Calculated properties

| compound | space group | case | theory | enthalpy of formation [eV atom⁻¹] | lab value |
|---|---|---|---|---|---|
| MgGeO3 | R3 | 88% unlike-species pairs, R3 ordering | SevenNet-0 (machine-learned potential) | -2.08 | MgGeO3 (phase not stated): formation enthalpy -1208.3 kJ/mol, or -2.5046 eV/atom (298 K) |